DFT-r2SCAN run on Zr5Sb3N in P6_3/mcm finished: 4d-projected local density of states at the Fermi level per eV per zirconium atom = 0.95, 5s-projected local density of states at the Fermi level per eV per antimony atom = 0.021, 5p-projected local density of states at the Fermi level per eV per antimony atom = 0.11, 2p-projected local density of states at the Fermi level per eV per nitrogen atom = 0.12
r2SCAN+rVV10 run on CaSn2Sb2 in R-3m finished: 3d-projected local density of states at the Fermi level per eV per calcium atom = 0.019, 5s-projected local density of states at the Fermi level per eV per tin atom = 0.021, 5p-projected local density of states at the Fermi level per eV per tin atom = 0.052, 5s-projected local density of states at the Fermi level per eV per antimony atom = 0.010, 5p-projected local density of states at the Fermi level per eV per antimony atom = 0.037
DFT-r2SCAN run on SrEuTl2 in P4/mmm finished: 4d-projected local density of states at the Fermi level per eV per strontium atom = 0.34, 5d-projected local density of states at the Fermi level per eV per europium atom = 0.41, 4f-projected local density of states at the Fermi level per eV per europium atom = 0.44, 6s-projected local density of states at the Fermi level per eV per thallium atom = 0.046, 6p-projected local density of states at the Fermi level per eV per thallium atom = 0.51
DFT-r2SCAN run on Sr2MgAg in P4/mmm finished: 4d-projected local density of states at the Fermi level per eV per strontium atom = 1.10, 4d-projected local density of states at the Fermi level per eV per silver atom = 0.033
DFT-r2SCAN run on ScCoRu in Imma finished: 3d-projected local density of states at the Fermi level per eV per scandium atom = 0.34, 3d-projected local density of states at the Fermi level per eV per cobalt atom = 0.44, 4d-projected local density of states at the Fermi level per eV per ruthenium atom = 0.50
DFT-r2SCAN run on V5Mo2Cr2 in P-1 finished: 3d-projected local density of states at the Fermi level per eV per vanadium atom = 1.15, 4d-projected local density of states at the Fermi level per eV per molybdenum atom = 0.43, 3d-projected local density of states at the Fermi level per eV per chromium atom = 0.76
DFT-r2SCAN run on B2 NiAl finished: 3d-projected local density of states at the Fermi level per eV per nickel atom = 0.46, 3p-projected local density of states at the Fermi level per eV per aluminum atom = 0.24
DFT-r2SCAN run on Sc3Co2Al in P4/mmm finished: 3d-projected local density of states at the Fermi level per eV per scandium atom = 0.38, 3d-projected local density of states at the Fermi level per eV per cobalt atom = 0.15, 3p-projected local density of states at the Fermi level per eV per aluminum atom = 0.28
DFT-r2SCAN run on Sc2Rh3Pd3 in Pmmm finished: 3d-projected local density of states at the Fermi level per eV per scandium atom = 0.44, 4d-projected local density of states at the Fermi level per eV per rhodium atom = 1.15, 4d-projected local density of states at the Fermi level per eV per palladium atom = 0.54
DFT-r2SCAN run on Mg6PdIn3 in P2_1/m finished: 4d-projected local density of states at the Fermi level per eV per palladium atom = 0.12, 5s-projected local density of states at the Fermi level per eV per indium atom = 0.10, 5p-projected local density of states at the Fermi level per eV per indium atom = 0.46
DFT-r2SCAN run on YbSnTeO6 in P312 finished: 5d-projected local density of states at the Fermi level per eV per ytterbium atom = 0.023, 4f-projected local density of states at the Fermi level per eV per ytterbium atom = 3.39, 5s-projected local density of states at the Fermi level per eV per tin atom = 0.032, 5p-projected local density of states at the Fermi level per eV per tin atom = 0.004, 5s-projected local density of states at the Fermi level per eV per tellurium atom = 0.15, 5p-projected local density of states at the Fermi level per eV per tellurium atom = 0.003
DFT-r2SCAN run on FeNi8Si2 in Immm finished: 3d-projected local density of states at the Fermi level per eV per iron atom = 0.29, 3d-projected local density of states at the Fermi level per eV per nickel atom = 0.57, 3p-projected local density of states at the Fermi level per eV per silicon atom = 0.19